Simulation summary

Task: estimate the r2SCAN result for indium(III) arsenide in F-43m (in hydrostatic tension).
Answer: volumetric strain at 12% mean normal strain 40.5 %, volumetric strain at 14% mean normal strain 48.2 %, volumetric strain at 16% mean normal strain 56.1 % and volumetric strain at 18% mean normal strain 64.3 %

Task: estimate the r2SCAN result for LiTaO3 in R3c (LiNbO3-type structure, in biaxial tension in (0001), equal strains in the plane, free along its normal).
Answer: dilatation (V − V_0)/V_0 at ε_biaxial = 0.8% 1.1 %, dilatation (V − V_0)/V_0 at ε_biaxial = 2% 2.9 %, dilatation (V − V_0)/V_0 at ε_biaxial = 4% 5.9 % and dilatation (V − V_0)/V_0 at ε_biaxial = 6% 9.2 %

Q: What does r2SCAN give for niobium mononitride in Fm-3m (in compression along [100], other stresses relaxed) (remark: in r2SCAN the structure is unstable, or nearly so, even before it's strained)?
A: The relative volume change at 12% compressive strain is -6.4 %, the relative volume change at 14% compressive strain is -6.9 %, the relative volume change at 16% compressive strain is -7.6 %, the relative volume change at 18% compressive strain is -7.2 %, the relative volume change at 20% compressive strain is -6.5 % and the relative volume change at 22% compressive strain is -5.7 %.

Task: estimate the r2SCAN result for barium tin oxide in Pm-3m (cubic perovskite structure, in tension along [100], other stresses relaxed) (remark: past the first instability in r2SCAN).
Answer: relative change in volume ΔV/V_0 under 22.5% tensile strain 13.9 %, relative change in volume ΔV/V_0 under 25% tensile strain 15.7 %, relative change in volume ΔV/V_0 under 27.5% tensile strain 17.4 % and relative change in volume ΔV/V_0 under 30% tensile strain 19.3 %